| Compound | Case | Method | Remark | Result |
|---|---|---|---|---|
| stepped Si(001)-(2×1) with rebonded SB steps, H-terminated except at the reaction site | reaction SiH3Cl(g) → SiH3* + Cl* (dissociative adsorption) at the two atoms of the upper terrace's last dimer (bare Si and bare Si), periodic surface cell, 4.73 nm² | HSE06-D3(BJ)//r2SCAN+rVV10 with a ωB97M-V cluster correction | r2SCAN+rVV10 missed its lab check on barriers | energy barrier measured from the adsorbed state 0.18 eV; transition-state energy relative to the separated reactants -0.22 eV; reverse activation energy 2.21 eV; overall energy barrier (largest rise from any state to a later one) 0.18 eV |
| Ru (0001), bare | reaction BuCN → C5H8N* + H* (by C-H scission; BuCN = pentanenitrile), simulation cell cross-section 1.01 nm² | rev-vdW-DF2//r2SCAN+rVV10 | r2SCAN+rVV10 missed its lab check on barriers | reaction barrier from the adsorbed state 0.74 eV; transition-state energy relative to the separated reactants -1.41 eV |
| otherwise H-covered Si(001) with a (2×1) reconstruction | reaction Si2H5* → SiH* + SiH4(g) (elimination from an adsorbed fragment; the group's SiH3 leaves with one of its own H atoms) at the two atoms of one dimer (Ge-Si2H5 and Ge-H), periodic surface cell, 2.36 nm² | r2SCAN+rVV10 | not checked against measurements | activation energy relative to the initial point of the path 1.92 eV; reverse reaction barrier measured from an intermediate 0.11 eV; energetic span of the reaction path, desorption included (largest rise from any state to a later one) 2.04 eV |
| hydroxylated monoclinic ZrO2(001) with 7.5 bridging OH/nm² | reaction O-H* + AlMe2Cl → O-AlMeCl* + CH4 (first ligand exchange), periodic surface cell, 1.07 nm² | r2SCAN+rVV10 | this method missed its lab check on barriers | energy barrier measured from the adsorbed state 0.70 eV; transition-state energy relative to the separated reactants -1.52 eV; reverse activation energy from the adsorbed products 0.97 eV |
| amorphous Ta2O5 with 4.7 OH per nm², carrying the product of O-H* + Ru(dmbd)(CO)3 → O-Ru(CO)3(dmbd·H)* | reaction Ru(CO)3(dmbd·H)* + H2 → RuH(CO)3* + dmbd·H2, simulation cell cross-section 1.27 nm² | optB88-vdW//r2SCAN+rVV10 | not checked against measurements; a higher saddle may lie on the way; one patch of a glass that a learned potential made; the precursor's own reaction is doubtful; the slab has a lower form | reaction barrier from the adsorbed state 0.81 eV; transition-state energy relative to the separated reactants 0.66 eV |
| F-covered SiO2(0001) (α-quartz, 9.7 F/nm²) | etch step (*O)2SiF2 + HF(g) + HF(g) → (*O)SiF3 + *OH + HF(g) (HF breaking the Si-O back bond, with a second HF as the proton's relay), supercell cross-section 1.44 nm² | rev-vdW-DF2//r2SCAN+rVV10 | r2SCAN+rVV10 missed its lab check on barriers | activation energy Ea with respect to the adsorbed reactant state 0.89 eV; transition-state energy relative to the separated reactants 0.38 eV; reverse activation energy relative to the adsorbed products 0.64 eV |
| otherwise H-covered 4H-SiC(000-1) with bilayer steps | reaction N2(g) → N2* (addition to dangling bonds; one N atom bonds to each site) at an atom of a step's edge and the lower terrace's nearest (bare Si and bare C), 2.62 nm² cell | HSE06-D3(BJ)//r2SCAN+rVV10 | r2SCAN+rVV10 missed its lab check on barriers; a barrierless path may exist | energy barrier measured from the adsorbed state 0.13 eV; transition-state energy relative to the separated reactants -0.16 eV; reverse activation energy 0.64 eV; overall energy barrier (largest rise from any state to a later one) 0.13 eV |
| bare Mo(110) | reaction C5H14NSi* + H2 → SiMe3(NMe2) + H* at a full inhibitor layer of (dimethylamino)trimethylsilane (bound by SiMe3(NMe2) → SiC5H14N* + ½ H2; 2.0 per nm²), 1.54 nm² cell | rev-vdW-DF2//r2SCAN+rVV10 | r2SCAN+rVV10 missed its lab check on layers' densities and losses | reaction barrier from the adsorbed state 0.19 eV; transition-state energy relative to the separated reactants 0.08 eV; maximum activation energy from any minimum along the reaction path 1.18 eV; ΔEr for forming the adsorbed products from the non-interacting reactants -0.46 eV; reaction energy between isolated reactants and isolated products 0.46 eV; desorption energy of the gaseous by-product 0.92 eV |
| bare TiN(100) slab | reaction benzotriazole → C6H5N3* (with its ring open), simulation cell cross-section 1.16 nm² | r2SCAN+rVV10 | this method missed its lab check on barriers | reaction barrier from the adsorbed state 0.27 eV; transition-state energy relative to the separated reactants -1.38 eV |
| amorphous Al2O3 bearing 7.2 fluorine atoms per square nanometer | reaction F* + HfCl4 → Cl* + HfFCl3, simulation cell cross-section 1.11 nm² | r2SCAN+rVV10 | this method missed its lab check on barriers; a higher saddle may lie on the way; a lower path may exist; includes a rearrangement of the surface; one patch of a glass that a learned potential made; other bonds change too; the saddle may be that of another motion; the slab has a lower form | reaction barrier from the adsorbed state 0.85 eV |
| amorphous TiO2 with 4.1 OH/nm² | reaction BuPO3H2* → BuPO3H2 at a full inhibitor layer of butylphosphonic acid (bound by BuPO3H2 + OH* → PC4H10O3* + H2O; 3.4 per nm²), simulation cell cross-section 1.46 nm² | HSE06-D3(BJ)//r2SCAN+rVV10 | r2SCAN+rVV10 missed its lab check on layers' densities and losses; from a constrained structure, not a true saddle; one patch of a glass that a learned potential made | energy barrier to reaction 0.03 eV |
| adsorbate-free Ge(001)-(2×1) | reaction SiH2Cl2(g) → SiHCl2* + H* (dissociative adsorption; SiHCl2 goes to the Sn atom and H to the Ge atom) at neighbouring atoms of two dimers in one row (bare Ge and bare Sn), periodic surface cell, 2.56 nm² | r2SCAN+rVV10 | this method missed its lab check on barriers | energy barrier measured from the adsorbed state 0.53 eV; transition-state energy relative to the separated reactants 0.15 eV; reverse activation energy 1.19 eV; overall energy barrier (largest rise from any state to a later one) 0.53 eV |